Calculated properties

We ran r²SCAN on AgSi₂₃ [Pm3̄n] and found that its Ag-4d N(E_F) per eV per Ag atom is 0.013 and its Si-3p N(E_F) per eV per Si atom is 0.055.

When AuInScZn [F4̄3m] is calculated with r²SCAN, the Sc-3d N(E_F) per eV per Sc atom is 0.52, the Au-5d N(E_F) per eV per Au atom is 0.054, the Zn-3d N(E_F) per eV per Zn atom is 0.005, the In-5s N(E_F) per eV per In atom is 0.027 and the In-5p N(E_F) per eV per In atom is 0.20.